Simulation summary

Q: What does HSE06 on r2SCAN+rVV10 geometries give for 2H-WSe2 (P63/mmc) substitutionally doped with ruthenium to 6.7×10²⁰ cm⁻³ (4.17% of the tungsten sites) (bulk van der Waals crystal, ordered neutral dopants, lattice fixed at undoped-host r2SCAN+rVV10 values, mm2 (C2v) site, without spin-orbit coupling) (remark: not checked against measurements; another form is close in energy, and other methods may prefer it)?
A: The center of the conduction-band Ru d level relative to the valence band edge is 1.97 eV, the Ru d-band minimum in the conduction band (relative to EV) is 1.94 eV, the Ru d-level top in the CB (relative to VBM) is 2.02 eV, the electron occupancy of the resonant Ru d level in the CB is 0.0 % and the Ru site-projected character of the CB-resonant Ru d state is 32 %.